crystal  case  functional  substitutional energy [eV]
chalcopyrite AlAgS₂  Pb at the Al position, sublattice concentration 1/8  DFT (r2SCAN)  3.24